PET-OMat-S (machine-learned potential) gives Co3PtSi8 (space group C2/m) a formation energy per atom of -0.45 eV/atom.
PBE+U predicts that CoNiV4O12 (space group C2, no. 5) has a formation energy per atom of -2.12 eV/atom.
PBEsol predicts that PbZnSSe (space group P4/mmm, no. 123) has a formation energy per atom of -0.30 eV/atom.
r2SCAN predicts that Pb7C (space group Amm2, no. 38) has a formation energy per atom of 0.48 eV/atom.
PBEsol gives RhCo2Ni (space group P3m1, no. 156) (remark: doubtful: it includes the strain energy of another functional's geometry) a formation energy per atom of 0.07 eV/atom.
PBE gives ScVH2 (space group Pmmm, no. 47) (remark: doubtful: it includes the strain energy of another functional's geometry) a formation energy per atom of -0.21 eV/atom.
MS2 predicts that titanium dioxide (TiO2) (space group Pnma, no. 62) (remark: doubtful: it includes the strain energy of another functional's geometry) has a formation energy per atom of -3.07 eV/atom. When TiO2 (phase not stated) is measured, the formation enthalpy is -944.7 kJ/mol (298 K).
PBEsol gives MnFe2NiB2 (space group Cmm2, no. 35) a formation energy per atom of -0.36 eV/atom.
r2SCAN predicts that cesium monoantimonide (CsSb) (space group F-43m, no. 216) has a formation energy per atom of 0.67 eV/atom.
PBE predicts that B2AlP2As (space group P3m1) has a formation energy per atom of -0.17 eV/atom.
r2SCAN predicts that NbWCN (space group P3m1, no. 156) (remark: doubtful: it includes the strain energy of another functional's geometry) has a formation energy per atom of -0.69 eV/atom.
PBE+D3(BJ) gives Au2Ga2S3Se (space group Pm, no. 6) (remark: doubtful: it includes the strain energy of another functional's geometry) a formation energy per atom of -0.29 eV/atom.
PBE+D3 predicts that MgZnPI (space group P3m1, no. 156) has a formation energy per atom of -0.51 eV/atom.
vdW-DF-C09 gives GaB3N2As2 (space group R3m, no. 160) (remark: doubtful: it includes the strain energy of another functional's geometry) a formation energy per atom of -0.28 eV/atom.
SevenNet-0 (machine-learned potential) gives Ni2CoInBi (space group P3m1, no. 156) (remark: doubtful: it relaxed to a cell whose proportions differ from the given one's by over 8%) a formation energy per atom of 0.10 eV/atom.
PET-OMat-S (machine-learned potential) gives Y3In2Ga3 (space group P-6m2, no. 187) a formation energy per atom of -0.32 eV/atom.